Computed values

Ta$_{3}$AgO$_{8}$ (space group P2$_{1}$/c, no. 14) | DFT (r2SCAN) | K$_{0}$ 143 GPa
orthorhombic SiP$_{2}$ (space group Pbam, no. 55) | r2SCAN+rVV10 | density 2.41 g/cc | energy relative to the most stable decomposition products 23 meV/atom | atomisation energy per atom 4.12 eV atom⁻¹